{"formula": "CuTlSe2", "sg": "I-42d", "case": "+1.5% biaxial strain in the (001) plane", "xc": "MACE-MPA-0 (machine-learned potential)", "strain-induced change in total energy [meV/atom]": 1.425, "mean in-plane stress σ∥ (positive = tensile) [GPa]": 0.575}
{"formula": "Mg6ZnO7 (magnesium zinc oxide)", "sg": "#166", "case": "-2.25% biaxial strain parallel to (10-10), zero out-of-plane strain", "xc": "PET-MAD-S 1.6 (machine-learned potential)", "strain-induced change in total energy [meV/atom]": 12.95, "mean in-plane stress σ∥ (positive = tensile) [GPa]": -10.40}
{"formula": "GeSi7", "sg": "#38", "case": "(100) biaxial strain, ε = +0.5%", "xc": "GFN1-xTB (tight binding)", "strain-induced change in total energy [meV/atom]": 0.571, "mean in-plane stress σ∥ (positive = tensile) [GPa]": 0.813}
{"formula": "ZrGeO4", "sg": "#166", "case": "[1-100]–[0001] shear strain: +1.2%", "xc": "r2SCAN meta-GGA", "strain-induced change in total energy [meV/atom]": 0.197, "tangential stress [GPa]": 0.189}
{"formula": "InGa3As2Sb2", "sg": "#38", "case": "(010) biaxial strain, ε = +4.5%", "xc": "DFT (PBE)", "strain-induced change in total energy [meV/atom]": 32.20, "mean in-plane stress σ∥ (positive = tensile) [GPa]": 3.851}
{"formula": "RuCo2NiSi8 (ruthenium cobalt nickel silicide)", "sg": "#160", "case": "+2.25% biaxial strain parallel to (0001), zero out-of-plane strain", "xc": "DFT (PBE)", "remark": "doubtful", "strain-induced change in total energy [meV/atom]": 14.96}
{"formula": "Ge5Si9", "sg": "#160", "case": "(10-10) biaxial strain, ε = +3%", "xc": "DFT (PBE)", "strain-induced change in total energy [meV/atom]": 20.41, "mean in-plane stress σ∥ (positive = tensile) [GPa]": 4.829}
{"formula": "high quartz (SiO2)", "case": "(11-20) biaxial strain, ε = -3%", "xc": "DFT (PBE)", "remark": "doubtful", "strain-induced change in total energy [meV/atom]": 16.28}
{"formula": "Ba2BiTaO6 (barium bismuth tantalum oxide)", "sg": "#148", "case": "(10-10) biaxial strain, ε = -3%", "xc": "DFT (PBEsol)", "strain-induced change in total energy [meV/atom]": 16.62, "mean in-plane stress σ∥ (positive = tensile) [GPa]": -6.052}
{"formula": "intermetallic Fe6GaSn", "sg": "#123", "case": "[100]–[001] shear strain: +1.5%", "xc": "SevenNet-0 (machine-learned potential)", "strain-induced change in total energy [meV/atom]": 0.768, "tangential stress [GPa]": 1.256}
{"formula": "Nb2ZrMoO8 (niobium zirconium molybdenum oxide)", "sg": "#25", "case": "+1.5% [010] uniaxial strain", "xc": "MACE-MPA-0 (machine-learned potential)", "strain-induced change in total energy [meV/atom]": 1.192, "tension-positive uniaxial stress [GPa]": 2.289}
{"formula": "intermetallic CoAg2Cu", "sg": "#160", "case": "-2% [0001] uniaxial strain", "xc": "EAM (force field)", "strain-induced change in total energy [meV/atom]": 2.927, "tension-positive uniaxial stress [GPa]": -3.242}